DFT results

With HSE06 hybrid DFT, we obtain for a defect pair of a substitutional Be atom and a substitutional O atom in cubic diamond (carbon) (charge +1, spin 1/2, about Cs symmetry, nucleus: C with 4 C at 1.53 to 1.55 Å, 4.02 Å from the atom with the most spin, mean of 2 alike) a principal ¹³C hyperfine value (smallest in size) of 3.22 MHz, a principal ¹³C hyperfine value (middle in size) of 3.37 MHz, a principal ¹³C hyperfine value (largest in size) of 14.0 MHz and a core-polarization part of the isotropic ¹³C hyperfine coupling of -3.39 MHz.